With r²SCAN+rVV10, we obtain for P4/nmm LaOF(100) on F-43m VFeSb(110), fit 3 a work of separation of 1.12 J/m², a shortest distance across of 1.83 Å and an interface dipole of -2.67 eV.
Calculations on CaCd2P2(10-11) [P-3m1] covered by YSe(100) [Fm-3m] with r²SCAN+rVV10 with HSE06 band edges (remark: this method failed a lab check: a barrier's change between two metals on one substrate) yield an electron barrier of 0.101 eV and a hole barrier of 1.52 eV.
With r²SCAN+rVV10 with HSE06 band edges, we obtain for P63/mmc Zr(10-10) on Fm-3m CaO(100) (remark: this method failed a lab check: a barrier's change between two metals on one substrate) an electron barrier of 0.925 eV and a hole barrier of 4.39 eV.
Calculations on the Al2O3/CaPt interface with r2SCAN (remark: a learned potential made the glass) yield a work function of the parted electrode of 2.56 eV and a unrelaxed work of separation of 1.94 J/m².
Calculations on β-AlGaO3/β-Al1.25In0.25Ga0.5O3 on β-Ga2O3(010) with a dielectric-dependent hybrid with spin–orbit coupling yield an electron barrier from the first layer into the second of -0.315 eV, a calculated first layer's gap of 6.12 eV and a calculated second layer's gap of 5.92 eV.
Calculations on a SrPd2(100) [Fd-3m]/InP(110) [F-43m] junction with r²SCAN+rVV10 yield a shortest distance across of 2.29 Å and an interface dipole of -1.79 eV.
With r²SCAN+rVV10 with HSE06 band edges, we obtain for CuInSe2(110) [I-42d] covered by BaSnO3(110) [Pm-3m] a valence offset (film less substrate) of -2.50 eV and a conduction offset (film less substrate) of -0.662 eV.
With r²SCAN+rVV10 with HSE06 band edges, we obtain for R-3c PrAlO3(11-20) on R-3m RbHoO2(10-14) (remark: 4f levels left out) a valence offset (film less substrate) of -0.863 eV and a conduction offset (film less substrate) of -0.483 eV.
Calculations on BaSrTi2O6(100) [I4mm] [perovskite (110)] covered by CuAlS2(101) [I-42d] with r²SCAN+rVV10 with HSE06 band edges yield a valence offset (film less substrate) of 2.38 eV and a conduction offset (film less substrate) of 2.21 eV.
Calculations on a Ga(111) [Cmce]/NaAlF4(010) [Cmcm] junction with r²SCAN+rVV10 yield a shortest distance across of 2.79 Å and an interface dipole of 0.509 eV.
With r²SCAN+rVV10, we obtain for Fm-3m Ca(100) on I-42d CuPN2(101) (remark: this method failed a lab check: work of separation) a work of separation of 3.47 J/m².
Calculations on an InP(111)B [F-43m]/Se(10-10) [P3121] junction with r²SCAN+rVV10 yield a work of separation of 0.810 J/m², a shortest distance across of 2.25 Å and an interface dipole of -1.05 eV.